transition-state theory on optB88-vdW//r2SCAN+rVV10 predicts that the reaction Hf(MeCp)2Me2 → Hf(MeCp)Me2* + MeCp* (Hf(MeCp)2Me2 = dimethylbis(methylcyclopentadienyl)hafnium) at a full inhibitor layer of aniline (bound by aniline → C6H6N* + ½ H2; 1.9 per nm²), less one molecule per cell, on clean (0001) facet of Ru (lateral cell area 1.57 nm², under 10 Pa of gas) (remark: not checked against measurements; from a constrained structure, not a true saddle; other bonds change too; with estimated vibrations) has a log10 of the rate constant of the reaction from the adsorbed state in s⁻¹ (250 °C) of 11.8. transition-state theory on r2SCAN+rVV10 predicts that the reaction MoOCl4 → MoOCl3* + Cl* on amorphous SiO2 slab terminated by 4.1 F per nm² (lateral cell area 1.45 nm², under 10 Pa of gas) (remark: this method missed its lab check on sticking probabilities; one patch of a glass that a learned potential made; the slab has a lower form; with estimated vibrations) has a log10 of the net rate per site in s⁻¹, ignoring competing reactions (150 °C) of -25.7, a log10 of the net rate per site in s⁻¹, ignoring competing reactions (250 °C) of -21.0, a log10 of the net rate per site in s⁻¹, ignoring competing reactions (350 °C) of -17.8 and a log10 of the net rate per site in s⁻¹, ignoring competing reactions (450 °C) of -15.4.